Computed values

GeSiO4 (P21) | WC | theoretical energy gap 4.02 eV
GaIn₃O₆ (R3) | PBEsol | a 5.392 Å | c-axis length 14.23 Å | crystal density 7.092 g cm⁻³ | average nearest-neighbor distance 2.050 Å | shortest In nearest-neighbour distance 2.111 Å | distance from indium to the furthest atom in its first coordination sphere 2.277 Å